We ran TASK on an atomically thin sheet of Sb6Se4Te5 (space group C2/m, no. 12) (2L) and found that its E_vac − E_CBM is 4.11 eV.

When a (010) slab of BiSO3F (space group P21/m, no. 11) (slab thickness = 3.5 Å) is calculated with GGA-PBEsol, the E_vac − E_CBM is 4.15 eV.

When a (100) slab of Ga2PAs (space group Pca21, no. 29) (slab thickness = 10.2 Å) is calculated with TASK, the E_vac − E_CBM is 3.71 eV.

We ran r2SCAN+D3(BJ) on an atomically thin sheet of niobium oxydibromide (NbOBr2) (space group P-1, no. 2) (2L) and found that its E_vac − E_CBM is 4.87 eV.

We ran HSE12s on a (10-10) slab of sodium azide (NaN3) (space group R-3m, no. 166) (slab thickness = 6.3 Å) and found that its E_vac − E_CBM is 2.38 eV.

When a (110) slab of Lu4Hf3O12 (space group P-1, no. 2) (slab thickness = 7.8 Å) is calculated with HSE12s, the E_vac − E_CBM is 1.87 eV.

We ran r2SCAN+SOC on a (10-10) slab of Rb2NaIrBr6 (space group P-3m1, no. 164) (slab thickness = 12.7 Å) and found that its E_vac − E_CBM is 2.99 eV.

When a (11-20) slab of LaIrCoO6 (space group P312, no. 149) (slab thickness = 5.0 Å) is calculated with HSE (remark: doubtful), the E_vac − E_CBM is 4.88 eV.